| compound | symmetry | case | expt. | theory | remark | result |
|---|---|---|---|---|---|---|
| ordered Mg0.6Zn0.4O | I4/mmm | (1 1 0) surface plane, 6.4 Å thick film | - | PBE | - | calculated minimum direct energy gap 2.659 eV |
| ordered Mg0.75Zn0.25O | R-3m | - | - | HSE06@PBE | - | calculated widest gap in the density of states around EF 4.928 eV; calculated HOMO-LUMO gap 4.928 eV |
| TaC | F-43m | (110) surface, 5.1 Å film | - | r²SCAN | - | density of states within about 0.2 eV of the Fermi energy 0.250 states/eV per atom |
| CoNiGeSi | P2_1 | (1 0 0) surface plane, 4.6 Å thick film | - | r²SCAN | - | density of states within about 0.2 eV of the Fermi energy 0.591 states/eV per atom |
| elemental potassium (K) | Im-3m | - | a = 5.334 Å (bcc, 293 K) | PBEsol | doubtful | lattice constant a 5.155 Å; avg. NN distance rNN 4.465 Å; min. internuclear distance 4.465 Å |
| InGaAl2PN3 | Pm | - | - | PBE | - | average distance d_avg from N to the 4 nearest atoms 2.091 Å; average distance d_avg from P to the 4 nearest atoms 2.360 Å |
| Mo6CoNiB6 | C2/m | - | - | r²SCAN | - | ΔEf -0.50 eV/atom |
| ordered Si1.5Ge0.5C | I-4m2 | Bi_{Si} (next to 4 C), 1 in every 15 substituted | - | PBE | - | density of states within about 0.4 eV of the Fermi energy 0.240 states/eV per atom |
| ScGa3Al2N6 | P3m1 | Sn_{Al} (site 2 of 2), x_Sn = 25% | - | LDA | doubtful: the moment doesn't fit the electron count, so bands are partly filled on this k-mesh | cell spin magnetic moment 0.687 μ_B; maximum spin magnetic moment on a single atom 0.256 μ_B |
| tin(IV) oxide (SnO2) | P3_221 | neutral v_{O}, calculated in a cell of 27 atoms | - | r²SCAN | - | average outward displacement of the defect's nearest neighbors -0.257 Å; maximum host-atom displacement 0.361 Å |
| GeBiSbTe4 | R3m | isolated sheet, layer count 2 | bulk GeBiSbTe4 (trigonal, R-3m): band gap = 0.2 eV | LAK | - | calculated minimum direct energy gap 0.159 eV |
| SiCO4 | - | thin (010)-oriented layer, roughly 8 angstroms thick, using the ordered phase's crystallographic axes | - | HSE06 | - | VBM depth below vacuum 9.92 eV |
| TiCuAl4 | P4/nmm | (100) surface, 6.0 Å film | - | PBE | - | density of states within about 0.2 eV of the Fermi energy 0.800 states/eV per atom |
| wurtzite cadmium(II) telluride | - | neutral v_{Cd}, calculated in a cell of 36 atoms | - | AM05 | doubtful | cell spin magnetic moment 0.424 μ_B; maximum spin magnetic moment on a single atom 0.062 μ_B |
| CoPt3Si4 | Pm | neutral v_{Si} (next to 1 Co and 5 Pt), 32-atom supercell, referenced to the pure elements | - | SevenNet-0 (machine-learned potential) | - | energy of formation 1.14 eV |
| SnSi3 | Fmm2 | Ga substituting for Sn, 12.5% Ga | - | PBEsol | - | lattice constant a 3.996 Å; b-axis lattice constant 9.598 Å; lattice parameter c 10.09 Å; change in average atomic volume -1.449 % |